MoO(P₂O₇) (Pnma, orthorhombic) / DFT (r2SCAN) / electron effective mass for density of states calculations 5.6 m₀ / conduction-band effective DOS at 300 K 3.3e+20 cm⁻³ / E_CB2 − E_CB1 0.00 eV / valence-band hole effective mass 3.0 m₀ / density-of-states mass md* for holes 5.2 m₀ / effective density of states in the valence band at 300 K 3e+20 cm⁻³
Na₃ThBr₇ (Cm, monoclinic) / r²SCAN+rVV10 / electron effective mass for density of states calculations 22 m₀ / conduction-band effective DOS at 300 K 2.5e+21 cm⁻³ / E_CB2 − E_CB1 0.05 eV / valence-band hole effective mass 2.3 m₀ / density-of-states mass md* for holes 3.6 m₀ / effective density of states in the valence band at 300 K 1.7e+20 cm⁻³
Sr₄WN₄Cl₂ (P2₁/m, monoclinic) / DFT (r2SCAN) / electron effective mass for density of states calculations 0.55 m₀ / conduction-band effective DOS at 300 K 1e+19 cm⁻³ / E_CB2 − E_CB1 0.58 eV / valence-band hole effective mass 2.3 m₀ / density-of-states mass md* for holes 4.2 m₀ / effective density of states in the valence band at 300 K 2.1e+20 cm⁻³
CsYMgI₆ (P312, trigonal) / r²SCAN+rVV10 / electron effective mass for density of states calculations 3.2 m₀ / conduction-band effective DOS at 300 K 1.4e+20 cm⁻³ / E_CB2 − E_CB1 0.22 eV / valence-band hole effective mass 2.4 m₀ / density-of-states mass md* for holes 5.4 m₀ / effective density of states in the valence band at 300 K 3.1e+20 cm⁻³
ordered InAs₀.₂₅P₀.₇₅ (P4̄3m, cubic) / r²SCAN+rVV10 / electron effective mass for density of states calculations 0.062 m₀ / conduction-band effective DOS at 300 K 3.9e+17 cm⁻³ / E_CB2 − E_CB1 0.81 eV / valence-band hole effective mass 0.46 m₀ / density-of-states mass md* for holes 1.4 m₀ / effective density of states in the valence band at 300 K 4.3e+19 cm⁻³
Rb₂VF₆ (Immm, orthorhombic) / r²SCAN+U / electron effective mass for density of states calculations 12 m₀ / conduction-band effective DOS at 300 K 1.1e+21 cm⁻³ / separation between the lowest conduction band and the next one of the same spin 0.00 eV / energy separation to the opposite-spin conduction band minimum 0.72 eV / valence-band hole effective mass 45 m₀ / density-of-states mass md* for holes 12 m₀
Rb₂LiCmBr₆ (Fm3̄m, cubic) / r²SCAN+rVV10 / electron effective mass for density of states calculations 17 m₀ / conduction-band effective DOS at 300 K 1.7e+21 cm⁻³ / separation between the lowest conduction band and the next one of the same spin 0.12 eV / energy separation to the opposite-spin conduction band minimum 0.96 eV / valence-band hole effective mass 1.7 m₀ / density-of-states mass md* for holes 7.8 m₀
TbBi2O4Br (P4/mmm) / DFT (r2SCAN) / electron effective mass for density of states calculations 0.28 m₀ / conduction-band effective DOS at 300 K 3.8e+18 cm⁻³ / E_CB2 − E_CB1 2.04 eV / valence-band hole effective mass 1.0 m₀ / density-of-states mass md* for holes 1.9 m₀ / effective density of states in the valence band at 300 K 6.7e+19 cm⁻³
Na₃AlBi₂ (Ibam, orthorhombic) / r²SCAN+rVV10 / electron effective mass for density of states calculations 0.91 m₀ / conduction-band effective DOS at 300 K 2.2e+19 cm⁻³ / E_CB2 − E_CB1 0.44 eV / valence-band hole effective mass 0.50 m₀ / density-of-states mass md* for holes 0.79 m₀ / effective density of states in the valence band at 300 K 1.8e+19 cm⁻³
Ac2CdTcO6 (C2/m) / DFT (r2SCAN) / electron effective mass for density of states calculations 2.4 m₀ / conduction-band effective DOS at 300 K 9.4e+19 cm⁻³ / separation between the lowest conduction band and the next one of the same spin 0.06 eV / valence-band hole effective mass 5.3 m₀ / density-of-states mass md* for holes 9.8 m₀ / effective density of states in the valence band at 300 K 7.7e+20 cm⁻³
ordered Mg₀.₇₅Zn₀.₂₅Te (P4̄3m, cubic) / r²SCAN+rVV10 / electron effective mass for density of states calculations 0.32 m₀ / conduction-band effective DOS at 300 K 4.5e+18 cm⁻³ / E_CB2 − E_CB1 0.54 eV / valence-band hole effective mass 0.85 m₀ / density-of-states mass md* for holes 2.8 m₀ / effective density of states in the valence band at 300 K 1.2e+20 cm⁻³
RbAuF4 (I4/mcm) / DFT (r2SCAN) / electron effective mass for density of states calculations 7.8 m₀ / conduction-band effective DOS at 300 K 5.5e+20 cm⁻³ / E_CB2 − E_CB1 0.03 eV / valence-band hole effective mass 8.1 m₀ / density-of-states mass md* for holes 12 m₀ / effective density of states in the valence band at 300 K 1.1e+21 cm⁻³
Ca₄MgS₅ (Immm, orthorhombic) / DFT (r2SCAN) / electron effective mass for density of states calculations 1.1 m₀ / conduction-band effective DOS at 300 K 3e+19 cm⁻³ / E_CB2 − E_CB1 0.03 eV / valence-band hole effective mass 0.93 m₀ / density-of-states mass md* for holes 1.2 m₀ / effective density of states in the valence band at 300 K 3.4e+19 cm⁻³
C₂₀H₂₀Br₄I₂N₄ (P1̄, triclinic) / r²SCAN+rVV10 / electron effective mass for density of states calculations 3.6 m₀ / conduction-band effective DOS at 300 K 1.7e+20 cm⁻³ / E_CB2 − E_CB1 0.55 eV / valence-band hole effective mass 4.7 m₀ / density-of-states mass md* for holes 5.7 m₀ / effective density of states in the valence band at 300 K 3.4e+20 cm⁻³
silver lanthanum double molybdate (LaAgMo₂O₈) (I4̄, tetragonal) / DFT (r2SCAN) / electron effective mass for density of states calculations 3.4 m₀ / conduction-band effective DOS at 300 K 1.6e+20 cm⁻³ / E_CB2 − E_CB1 0.17 eV / valence-band hole effective mass 11 m₀ / density-of-states mass md* for holes 16 m₀ / effective density of states in the valence band at 300 K 1.6e+21 cm⁻³
PbRu(PO₄)₂ (C2/m, monoclinic) / DFT (r2SCAN) / electron effective mass for density of states calculations 8.6 m₀ / conduction-band effective DOS at 300 K 6.3e+20 cm⁻³ / separation between the lowest conduction band and the next one of the same spin 0.06 eV / valence-band hole effective mass 2.8 m₀ / density-of-states mass md* for holes 5.2 m₀ / effective density of states in the valence band at 300 K 3e+20 cm⁻³
Sb₂TeSe₂ (R3̄m, rhombohedral) / r²SCAN+rVV10 / electron effective mass for density of states calculations 0.44 m₀ / conduction-band effective DOS at 300 K 7.3e+18 cm⁻³ / E_CB2 − E_CB1 0.33 eV / valence-band hole effective mass 0.35 m₀ / density-of-states mass md* for holes 0.43 m₀ / effective density of states in the valence band at 300 K 7e+18 cm⁻³
LiMgCl₃ (C2/m, monoclinic) / DFT (r2SCAN) / electron effective mass for density of states calculations 0.43 m₀ / conduction-band effective DOS at 300 K 7.1e+18 cm⁻³ / E_CB2 − E_CB1 1.22 eV / valence-band hole effective mass 2.3 m₀ / density-of-states mass md* for holes 4.7 m₀ / effective density of states in the valence band at 300 K 2.6e+20 cm⁻³
Li₂EuYF₈ (I4̄, tetragonal) / DFT (r2SCAN) / electron effective mass for density of states calculations 34 m₀ / conduction-band effective DOS at 300 K 5e+21 cm⁻³ / energy separation to the opposite-spin conduction band minimum 3.75 eV / energy offset ΔE to the next same-spin valence band 0.00 eV / energy distance to the opposite-spin VBM 1.43 eV
LiFe₄CrO₈ (C2/m, monoclinic) / r²SCAN+U / electron effective mass for density of states calculations 2.0 m₀ / conduction-band effective DOS at 300 K 7.2e+19 cm⁻³ / separation between the lowest conduction band and the next one of the same spin 0.21 eV / energy separation to the opposite-spin conduction band minimum 0.57 eV / valence-band hole effective mass 4.3 m₀ / density-of-states mass md* for holes 3.8 m₀
Rb4ScSbCl12 (P4/mmm) / r²SCAN+rVV10 / electron effective mass for density of states calculations 1.4 m₀ / conduction-band effective DOS at 300 K 4.1e+19 cm⁻³ / E_CB2 − E_CB1 3.06 eV / valence-band hole effective mass 1.7 m₀ / density-of-states mass md* for holes 2.9 m₀ / effective density of states in the valence band at 300 K 1.2e+20 cm⁻³
CsAcSe₂ (R3̄m, rhombohedral) / r²SCAN+rVV10 / electron effective mass for density of states calculations 1.3 m₀ / conduction-band effective DOS at 300 K 3.5e+19 cm⁻³ / E_CB2 − E_CB1 2.17 eV / valence-band hole effective mass 1.5 m₀ / density-of-states mass md* for holes 3.7 m₀ / effective density of states in the valence band at 300 K 1.8e+20 cm⁻³
Ba₂(BO₃)I (P3̄m1, trigonal) / DFT (r2SCAN) / electron effective mass for density of states calculations 0.47 m₀ / conduction-band effective DOS at 300 K 8.2e+18 cm⁻³ / E_CB2 − E_CB1 0.34 eV / valence-band hole effective mass 2.0 m₀ / density-of-states mass md* for holes 2.7 m₀ / effective density of states in the valence band at 300 K 1.1e+20 cm⁻³
ordered Sr₀.₅Ca₀.₅HCl (P4mm, tetragonal) / DFT (r2SCAN) / electron effective mass for density of states calculations 0.61 m₀ / conduction-band effective DOS at 300 K 1.2e+19 cm⁻³ / E_CB2 − E_CB1 0.89 eV / valence-band hole effective mass 7.2 m₀ / density-of-states mass md* for holes 11 m₀ / effective density of states in the valence band at 300 K 9e+20 cm⁻³
AgPtO₂ (C2/m, monoclinic) / DFT (r2SCAN) / electron effective mass for density of states calculations 0.96 m₀ / conduction-band effective DOS at 300 K 2.4e+19 cm⁻³ / E_CB2 − E_CB1 0.94 eV / valence-band hole effective mass 0.72 m₀ / density-of-states mass md* for holes 1.2 m₀ / effective density of states in the valence band at 300 K 3.4e+19 cm⁻³
C₁₀H₁₂S₃ (C2/m, monoclinic) / r²SCAN+rVV10 / electron effective mass for density of states calculations 7.1 m₀ / conduction-band effective DOS at 300 K 4.7e+20 cm⁻³ / E_CB2 − E_CB1 0.02 eV / valence-band hole effective mass 6.9 m₀ / density-of-states mass md* for holes 5.6 m₀ / effective density of states in the valence band at 300 K 3.3e+20 cm⁻³
Li₈NpO₆ (R3̄, rhombohedral) / DFT (r2SCAN) / electron effective mass for density of states calculations 20 m₀ / conduction-band effective DOS at 300 K 2.3e+21 cm⁻³ / separation between the lowest conduction band and the next one of the same spin 0.14 eV / energy separation to the opposite-spin conduction band minimum 0.21 eV / valence-band hole effective mass 38 m₀ / density-of-states mass md* for holes 21 m₀
Li3PdNp2S6 (C2/m) / DFT (r2SCAN) / electron effective mass for density of states calculations 11 m₀ / conduction-band effective DOS at 300 K 9e+20 cm⁻³ / separation between the lowest conduction band and the next one of the same spin 0.03 eV / valence-band hole effective mass 6.4 m₀ / density-of-states mass md* for holes 6.8 m₀ / effective density of states in the valence band at 300 K 4.5e+20 cm⁻³
FrLaS₂ (P6₃/mmc, hexagonal) / r²SCAN+rVV10 / electron effective mass for density of states calculations 1.4 m₀ / conduction-band effective DOS at 300 K 3.9e+19 cm⁻³ / E_CB2 − E_CB1 0.27 eV / valence-band hole effective mass 2.8 m₀ / density-of-states mass md* for holes 4.4 m₀ / effective density of states in the valence band at 300 K 2.3e+20 cm⁻³
Cs₃InBr₆ (P4₂/m, tetragonal) / r²SCAN+rVV10 / electron effective mass for density of states calculations 0.61 m₀ / conduction-band effective DOS at 300 K 1.2e+19 cm⁻³ / E_CB2 − E_CB1 0.17 eV / valence-band hole effective mass 6.9 m₀ / density-of-states mass md* for holes 7.6 m₀ / effective density of states in the valence band at 300 K 5.2e+20 cm⁻³
CuSnF₆ (C2/c, monoclinic) / DFT (r2SCAN) / electron effective mass for density of states calculations 5.0 m₀ / conduction-band effective DOS at 300 K 2.8e+20 cm⁻³ / separation between the lowest conduction band and the next one of the same spin 0.01 eV / energy separation to the opposite-spin conduction band minimum 1.89 eV / valence-band hole effective mass 8.9 m₀ / density-of-states mass md* for holes 5.1 m₀
RbSbClF3 (P-1) / DFT (r2SCAN) / electron effective mass for density of states calculations 1.2 m₀ / conduction-band effective DOS at 300 K 3.5e+19 cm⁻³ / E_CB2 − E_CB1 0.62 eV / valence-band hole effective mass 6.1 m₀ / density-of-states mass md* for holes 7.7 m₀ / effective density of states in the valence band at 300 K 5.4e+20 cm⁻³